Computed values

MACE-MPA-0 (machine-learned potential) predicts that Al6CoPt (P-6m2) has an E_form of -0.46 eV atom⁻¹.

WC predicts that Hf3PdSb2Zr3 (P-62m) has a density of states N(E) averaged over approximately EF ± 0.2 eV of 0.670 states/eV per atom.

HISS predicts that a 2D sheet of Hf3S8Ti (biaxial strain ε∥ = -3%) has an EA of 5.35 eV.

OFR2 gives SnTi3 (Pm-3m) (sheared by +2.25% between the [110] and [001] axes) a calculated band gap Eg of 0.00 eV.

PBEsol gives CuIr4Ni (P3m1) (in the unit cell of Co4NiCu) a reflectance at 589 nm of 73.14 %, a real part of the complex refractive index at 589 nm of 2.759, a k at 589 nm of 5.192, a real part of the complex refractive index at 193 nm of 1.227 and a k at 193 nm of 2.562.

SCAN predicts that monoclinic niobium ditelluride (C2/m) ([010] axis strained uniaxially by +2.25%) has a density of states N(E) averaged over approximately EF ± 0.2 eV of 0.401 states/eV per atom.

HSE06+D3(BJ) gives C14H8S2 (P21/c) (in the unit cell of C14H8Se2) (remark: doubtful) a hole eff. mass (directional harmonic avg.) of 2.960 m0.

OFR2 predicts that BaBiCaO6Sn (F-43m) (under 6 GPa) has an average volume per atom of 14.3 Å³/atom.